DFT results

Compound & Symmetry & Case & Theory & Magnetic moment of Al [μB] \\
\hline
cubic cobalt (Co) & Fm-3m & solute Al on the (111) surface, Al substituting for an edge Co atom of the close-packed B-type step (triangular microfacet) on unreconstructed vicinal (332), terrace width 11.3 Å, one Al per 7.3 Å of step & DFT (PBEsol) & 0.1 \\